PET-OMat-S (machine-learned potential) run on Fe4MnNi in Amm2, (010) facet, 7.1-Å-thick slab finished: surface formation energy = 2.4 J/m^2
r²SCAN run on CaSc2Zn9 in C2/m, (100) surface, 8.5 Å film finished: surface formation energy = 1.3 J/m^2